Calculated properties

LaGaTeO₆ (P3̄1c, no. 163) | r2SCAN | volume: 13.4 A^3/atom
NdTi₅Sb (R3m, no. 160) | r2SCAN | formation energy per atom: -0.16 eV atom⁻¹
Ba₂NiPdNH (Pmmm, no. 47) | r2SCAN | modulus of elasticity in shear: 29 GPa | Young's modulus: 76 GPa
TiCo₂As (Fm3̄m, no. 225), (211) surface plane | r2SCAN | surface energy γ: 1.35 J/m²
HfNbO₄ (I4₁md, no. 109) | PBEsol | magnetization M: 0.17 Bohr magnetons per atom
Au₂RuO₆ (I4/mmm, no. 139) | r2SCAN | magnetization M: 0.00 Bohr magnetons per atom
Mg2Ti2Se5 (C2/m) | r2SCAN+rVV10 | magnetization M: 0.01 Bohr magnetons per atom
LaTaN₂S (P4mm, no. 99) | r2SCAN+D4 | crystallographic density Dx: 7.07 g/cc | energy relative to the most stable decomposition products: 129 meV atom⁻¹
ScBrCl (P6₃mc, no. 186), (0001) surface plane | r2SCAN+rVV10 | surface energy γ: 0.12 J/m²
SrCoSc₂S₆ (Cm, no. 8) | r2SCAN (remark: the magnetic order is undecided) | magnetization M: 0.03 Bohr magnetons per atom
Y₄Fe₃CoB₄ (P4̄2m, no. 111) | PBEsol | crystallographic density Dx: 5.53 g/cc | energy relative to the most stable decomposition products: 4 meV atom⁻¹ | total density of states (TDOS) at EF: 1.02 per eV per atom
MnScTiS4 (Imma) | r2SCAN | computed energy gap: 0.00 eV
defect chalcopyrite ZnGa2Se4 (I-4), (100) surface | r2SCAN | surface energy γ: 0.51 J/m²
CaMgRh₂O₅ (P2₁/m, no. 11) | r2SCAN | computed energy gap: 1.28 eV
AgCuFeO₂ClF (P4/nmm, no. 129) | r2SCAN+U | crystallographic density Dx: 5.25 g/cc | energy relative to the most stable decomposition products: 110 meV atom⁻¹
BaTi2O4 (P-1) | r2SCAN+U | crystallographic density Dx: 4.85 g/cc | energy relative to the most stable decomposition products: 34 meV atom⁻¹